HSE06 gives O-deficient site (V_O) with added H close to the a-Al2O3/a-SiO2 interface (z = 0.5 Å into amorphous SiO2, with z = 0 at interface 1) (remark: one site in one model; an unsure charge correction; not checked against measurements) a H binding energy relative to interstitial H 4.3 Å into a-SiO2, positive if bound, EF at midgap of a-Al2O3 of 1.19 eV.